{"formula": "Pd4GeSi", "sg": "P-6", "xc": "DFT (PBEsol)", "DOS within ~0.4 eV of E_F [states/eV per atom]": 0.219}
{"formula": "InAl2Ga3N6", "sg": "Pm", "xc": "DFT-LDA", "remark": "doubtful: it includes the strain energy of another functional's geometry", "energy of mixing ΔE_mix (reference states: InGa5N6 and InAl5N6, both in space group Pm) [meV atom⁻¹]": -3.899}
{"formula": "YIn2N3", "sg": "Immm", "case": "(010) surface, 7.2 Å film", "xc": "PBE0@PBE", "calculated E_g^dir [eV]": 1.929}
{"formula": "Ni2GeSi", "sg": "Pmc21", "case": "(010) surface, 5.6 Å film", "xc": "DFT (PBE)", "remark": "doubtful: it includes the strain energy of another functional's geometry", "specific surface energy [J m-2]": 1.9}
{"formula": "(0 1 0) HfNbC2 surface", "sg": "Pmmn", "case": "6.9 Å thick film", "xc": "DFT (PBE)", "⟨d_NN⟩ [Å]": 2.210, "slab thickness d between the centres of the outermost atoms [Å]": 4.633, "minimum interatomic distance [Å]": 2.102}
{"formula": "Mg3ZnCd2S3Se3", "sg": "P31m", "xc": "DFT (PBEsol)", "average electron effective mass [m₀]": 0.15}
{"formula": "Ti2N2ClBr", "sg": "Pmm2", "case": "sheet, 1 layer", "xc": "PBE+D3(BJ)", "remark": "doubtful", "electron affinity χ [eV]": 5.5}
{"formula": "Al2CS", "sg": "R3m", "case": "(11-20) surface, 8.5 Å film", "xc": "DFT (PBEsol)", "WF [eV]": 4.0}
{"formula": "PbBr2", "sg": "Cmce", "case": "nanosheet, 2L", "xc": "DFT (PBE)", "ionization potential (IP) [eV]": 6.9}
{"formula": "(0 0 1) Ni3Sn4 surface", "sg": "C2/m", "case": "15.3 Å thick film", "xc": "DFT (PBE)", "specific surface energy [J m-2]": 0.9}
{"formula": "TiIrSi2", "sg": "Pmc21", "xc": "optB88-vdW", "remark": "doubtful: it includes the strain energy of another functional's geometry", "formation energy per atom [eV atom⁻¹]": -0.4}
{"formula": "SrCd", "sg": "Pm-3m", "case": "substitutional K on the Sr site (K(Sr)), site fraction 1/16", "xc": "r2SCAN meta-GGA", "a-axis length [Å]": 4.049, "avg. dopant–NN distance (8 neighbors) [Å]": 3.579, "lattice volume change on a per-atom basis [%]": 0.667}
{"formula": "C54 TiSi2", "sg": "Fddd", "case": "(001) surface, 8.6 Å film", "xc": "DFT (PBE)", "DOS within ~0.2 eV of E_F [states/eV per atom]": 0.774}
{"formula": "ordered MoS0.5Se1.5", "sg": "P3m1", "case": "neutral vacant S site (Va(S)), supercell of 24 atoms", "xc": "r2SCAN meta-GGA", "calculated energy gap between occupied and unoccupied states [eV]": 0.100}
{"formula": "rhombohedral MoS2", "case": "nanosheet, 3L", "xc": "r2SCAN meta-GGA", "remark": "doubtful", "electron affinity χ [eV]": 4.2, "observed": "MoS2 (P63/mmc): electron affinity 4 eV"}
{"formula": "SrFe2As2", "case": "(101)-cut slab, thickness: approx. 8 Å", "xc": "DFT (PBE)", "remark": "doubtful", "a-axis length [Å]": 3.973, "lattice parameter b [Å]": 12.32, "⟨d_NN⟩ [Å]": 2.462, "thickness t measured between outermost atomic centres [Å]": 5.763}